First-principles data

Formula & Space group & System & Method & Shortest oxygen-iridium distance [Å] & off-center displacement of O [Å] \\
\hline
Ir & Fm3̄m, cubic & F_Ir–O_Ir defect pair, with both F and O off-center,, 108-site cell, pair separation 4.32 Å (lattice sites 4.72 Å apart), no host neighbours in common, CN(F–Ir) = 3, CN(O–Ir) = 3 & r2SCAN meta-GGA & 2.00 & 1.16 \\